Simulation summary

pristine Rh(111), surface Rh atom (bonded to H and 9 Rh, and to P of the adsorbate; 0.1 Å above the adsorbate-free surface's top heavy atom; one of 2 alike) beside reacted PH3 (split into HP (on Rh) and 2 × H (on Rh)), coverage = 1.01/nm2 by r²SCAN+rVV10 (remark: other products may be lower) => internuclear distance of the rhodium-hydrogen bond 1.79 Å, length of the shortest rhodium–rhodium bond 2.68 Å, maximum bond distance r_max(Rh–Rh) 2.80 Å, d(Rh–P_ads) 2.20 Å
H3PO4-induced Si–O bond scission in Si(CH3)3–OH (low-k OSG cluster model) in water, extra explicit H2O: 3, etchant: 1 mol/L, pathway: direct, no adduct by ωB97M-V/SMD//B3LYP-D4 (remark: this method missed its lab check) => relative electronic energy of the pre-reactive complex (separated reactants set to zero) -40.1 kJ/mol, product complex (PC) electronic energy relative to infinitely separated reactants -59.3 kJ/mol
6-layer MoS2 with AbA BcB CaC AbA BcB CaC stacking, stacking listed bottom to top, anions in uppercase by DFT (LDA) (remark: not checked against measurements; the LDA lacks long-range dispersion) => interlayer binding energy per interface 12.57 meV/Å^2
Co(CH3)Cl_ads on cobalt (0001) by rev-vdW-DF2 (remark: this method missed its lab check) => reaction energy to form it from solid cobalt and gaseous CH4, HCl and H2 -0.14 eV
Al–Cl bond cleavage in Al(acac)Cl* giving Al(acac)* + Cl* on NiAl(110) with Al/Ni termination, acac: acetylacetonate by rev-vdW-DF2 (remark: this method puts whole depositions too far uphill) => reaction energy relative to isolated adsorbed species, without coadsorbate interactions 0.64 eV
low-density amorphous InGaZnO4 (4.75 g/cm³), Ga atom (neighbours O at 1.84, 1.84 and 1.87 Å; H at 1.56 Å; nearest metal In at 2.99 Å; 1.56 Å from the defect) at interstitial H (charge -1; as H on metal; nearest metals Ga at 1.6 Å, Ga at 2.0 Å, Ga at 2.8 Å, Zn at 3.3 Å and In at 3.4 Å) by LAK on r²SCAN geometries (remark: such values missed their lab check; a learned potential made the glass; usually not the lowest form at this charge) => ⁷¹Ga C_Q 19.7 MHz, EFG tensor asymmetry 0.56
SiBr2CH3(a) → SiBrCH3(a) + Br(a) step on the C49-TiSi2(021) slab terminated by Si (bulk cell with a < c < b) by rev-vdW-DF2 (remark: this method missed its lab check; no saddle, as the path falls straight to the products) => energy barrier of the proposed pathway from the adsorbed reactant 0.29 eV
charge-compensated Al/Ga co-doped polar orthorhombic ZrO2 (Pca2_1) with Al on 3.12% and Ga on 3.12% of cation sites and vacancies on 1.56% of O sites, fully relaxed, one Zr30AlGaO63 special quasirandom structure (SQS), single-domain, x_1 along the long axis and x_3 along P, with P referenced to fluorite by DFT (r2SCAN) (remark: not checked against measurements) => piezoelectric tensor element e31 -1.53 C/m², piezoelectric tensor element e32 -1.92 C/m², piezoelectric tensor element e15 -0.23 C/m², piezoelectric tensor element e24 1.08 C/m²
the reaction Mo(NH)F2* → Mo(HF)NF* on Mo/N-terminated β-Mo2N(001) by harmonic transition-state theory on r²SCAN+rVV10//rev-vdW-DF2 (remark: the same calculation in rev-vdW-DF2 missed its lab check on barriers; no saddle, and the path may rise further) => lg(k_fwd/s⁻¹) at 200 °C -5.6, lg(k_fwd/s⁻¹) at 300 °C -2.1, lg(k_fwd/s⁻¹) at 400 °C 0.3
hydroxylated m-ZrO2(-111) slab carrying 4.5 bridging OH per nm², reaction [C5H7O2]* + Hf(NMe2)4 → NMe2* + [C5H7O2]Hf(NMe2)3* (Hf(NMe2)4 = tetrakis(dimethylamido)hafnium) at a full inhibitor layer of acetylacetone (enol) (bound by Hacac + OH* → C5H7O2* + H2O; 3.0 per nm²), 1.33 nm² supercell, gas pressure 10 Pa by transition-state theory on rev-vdW-DF2//r²SCAN+rVV10 (remark: not checked against measurements; from a constrained structure, not a true saddle; the final products' energy is unknown; with estimated vibrations) => log10 of the net turnover frequency in s⁻¹ at 150 °C, neglecting competing reactions -53.7, log10 of the net turnover frequency in s⁻¹ at 250 °C, neglecting competing reactions -45.0, log10 of the net turnover frequency in s⁻¹ at 350 °C, neglecting competing reactions -39.1
an O vacancy near the interface of amorphous SiO2 on amorphous InGaZnO4 (model 2), 2.3 Å into the amorphous InGaZnO4 from interface 1, total charge +1, reaction: H in the O vacancy → the vacancy + H on a nearby anion by r²SCAN + transition-state theory with a kT/h prefactor (remark: one path at one site in one model; may include a change elsewhere in the stack; the products have a lower arrangement; the end differs between HSE06 and r2SCAN; not checked against measurements) => log10 of the ZPE-corrected reverse rate constant in s⁻¹ at 125 °C -4.0, log10 of the ZPE-corrected reverse rate constant in s⁻¹ at 400 °C 3.1
CHOH* on Si-terminated Mo5Si3(110) by rev-vdW-DF2 => minimum bond length from adsorbed-species carbon to surface molybdenum 2.12 Å, minimum bond length from adsorbed-species oxygen to surface silicon 1.91 Å, r(C–H) within the adsorbate 1.10 Å, r(C–O) within the adsorbate 1.56 Å, r(O–H) within the adsorbate 0.99 Å
alpha-Al2O3 (R-3c), C on Al's site, in its lowest form at each charge by hybrid DFT (HSE06) (remark: the supercell may bias an open shell's anisotropy; not checked against measurements) => lowest eigenvalue of the elastic dipole tensor in charge state 0 (positive for lattice expansion) -5.4 eV, P_2 (q = 0), elastic dipole tensor eigenvalue with P_1 ≤ P_2 ≤ P_3 (positive for expansion) -5.4 eV, largest eigenvalue of the defect force-dipole tensor at charge 0 (positive when the defect expands the lattice) 9.1 eV
diamond cubic Si, As–C defect pair (As_Si–C_Si), most stable geometry for each charge state by hybrid DFT (HSE06) (remark: the pair may not be bound) => hydrostatic strain-induced shift in formation energy for charge state q = 0 at ΔV/V = -1.5% -153 meV, hydrostatic strain-induced shift in formation energy for charge state q = 0 at ΔV/V = +1.5% 144 meV, change in defect formation energy at -2% biaxial strain in the (001) plane, most favorable orientation, charge state 0 -279 meV, change in defect formation energy at +2% biaxial strain in the (001) plane, most favorable orientation, charge state 0 221 meV, change in defect formation energy at -1% strain under uniaxial stress along [110] for charge state 0, most favorable orientation -115 meV, change in defect formation energy at +1% strain under uniaxial stress along [110] for charge state 0, most favorable orientation -2 meV
MgO (Fm-3m), Os on Mg's site, in its lowest form at each charge by DD-r²SCAN (remark: the supercell may bias an open shell's anisotropy; not checked against measurements) => (dE_f/dε_∥)_min over orientations, (001) biaxial strain, tension positive, q = +2, E_F = E_VBM -93 meV/%, maximum dE_f/dε over defect orientations for biaxial tensile strain in the (001) plane, q = +2, E_F at the VBM -75 meV/%, strain derivative of the defect formation energy for uniaxial stress along [110] (tensile strain positive), charge state +2, E_F at the VBM, minimum over defect orientations -44 meV/%, maximum strain derivative of the defect formation energy over orientations, uniaxial tension along [110], charge state +2, Fermi level at the VBM -35 meV/%
a-TiO2 slab with 4.1 surface OH per nm², bis(ethylcyclopentadienyl)ruthenium adsorbed on a full inhibitor layer of 3-hexyne (bound by hexyne + H* → C6H11*; 2.7 per nm²), 1.46 nm² of surface per supercell by r²SCAN+rVV10 (remark: one patch of a glass that a learned potential made) => d_min(C_molecule–H_inhibitor) 2.59 Å, height of the precursor Ru atom above the topmost heavy atom of the undisturbed layer 1.7 Å, net Bader charge of the adsorbed molecule 0.00 e
O vacancy with 2 neighboring O replaced by 2 N, near the a-HfO2/a-InGaZn4O7 interface, 0.6 angstroms inside the InGaZn4O7 (amorphous) from interface 1 by HISS (remark: one site in one model; one charge is only metastable; includes a wider rearrangement of the stack; the same calculation in HSE06 missed its lab check) => defect level (0/-1) above E_V of a-InGaZn4O7 5.23 eV, defect level (0/-2) above E_V of a-InGaZn4O7 4.43 eV
β-Si3N4(0001) with 6.0 NH2 and 6.0 NH per nm², loss peak (mostly the N-H stretch of weakly hydrogen-bonded NH2 bonded to Hf and Si) in the infrared difference spectrum (after less before, reacting groups only, field normal to the surface, 20 cm-1 line width) of the step N-HfCl3* + NH3 → N-HfCl2(NH2)* + HCl (earlier: HfCl4 binds at N-H and loses Cl as HCl), 1.5 nm² cell by r²SCAN+rVV10 (remark: not checked against measurements; the product may have lower forms) => I_IR lost per cell (one line of equal height) 30 km/mol
gas-phase reaction BMe2(NiPr2) → BMe2(NHiPr) + propene by transition-state theory on PBE0-D3(BJ) (remark: not checked against measurements) => log10 of the high-pressure-limit unimolecular rate constant k∞ in s⁻¹ at 200 °C -22.2, log10 of the high-pressure-limit unimolecular rate constant k∞ in s⁻¹ at 300 °C -15.8, log10 of the high-pressure-limit unimolecular rate constant k∞ in s⁻¹ at 400 °C -11.3
gas-phase reaction SiCl(CH3)3 + Si(O)(OSiH3)3 → SiCl(CH2)(CH3)2 + Si(OH)(OSiH3)3, second reactant: a molecular model of a non-bridging oxygen, which is an Si-O radical; surface modeled: silica by PW6B95-D3(BJ)//ωB97X-D3(BJ) (remark: not checked against measurements) => enthalpy of activation at 298 K (doublet pathway, from separated reactants) -28.8 kJ/mol
reaction Al(acac)(CH3)* → Al(CH3)* + acac* on Al-terminated θ-CuAl2(001), acac: acetylacetonate by harmonic transition-state theory on rev-vdW-DF2 (remark: this method missed its lab check on barriers; the surface itself rearranges) => lg(k_fwd/s⁻¹) at 200 °C 0.6, lg(k_fwd/s⁻¹) at 300 °C 2.8, lg(k_fwd/s⁻¹) at 400 °C 4.4, log10 of the reverse rate coefficient in s⁻¹ per surface site at 300 °C, for unit coverages of the reacting species 6.5
W(110) (bare) against a-Si3N4 terminated by NH2 at 4.3 per nm² and NH at 4.3 per nm², initial uptake of bis(cyclopentadienyl)dihydridomolybdenum after the inhibitor aniline (100 Pa; a layer with a one-molecule gap in each cell wherever it stays), precursor partial pressure 10 Pa by transition-state theory on optB88-vdW//r²SCAN+rVV10 (no better than guessing on published processes) (remark: r2SCAN+rVV10 missed its lab check on sticking probabilities; first steps on ideal surfaces, not a film's selectivity; one patch of a glass that a learned potential made; the slab has a lower form; this approach missed its lab check on selectivity; uptake on W(110) may be too high) => decadic logarithm of the uptake rate ratio r(W(110))/r(Si3N4) at 150 °C 18.5, decadic logarithm of the uptake rate ratio r(W(110))/r(Si3N4) at 250 °C 16.1, decadic logarithm of the uptake rate ratio r(W(110))/r(Si3N4) at 350 °C 14.3
Zr2NiP (P21/m), structure optimized with r2SCAN, axes chosen so that c > a > b by DFT (PBEsol) => average Fermi velocity 3.27 ×10⁵ m/s
gaseous WSCl3, name: trichlorosulfidotungsten by binary-encounter-Bethe (BEB) theory on Hartree-Fock orbitals with an ωB97M-V threshold (remark: not checked against measurements; Hartree-Fock's electronic state may differ from DFT's) => σ_max (total electron-impact ionization) 16.2 Å², E(σ_max) for electron-impact ionization 71 eV